First-principles data

Sn4AuPt2 (10-11) in R-3m, 11.3 Å film by r2SCAN+rVV10+SOC → density of states within about 0.2 eV of the Fermi level 0.311 states/eV per atom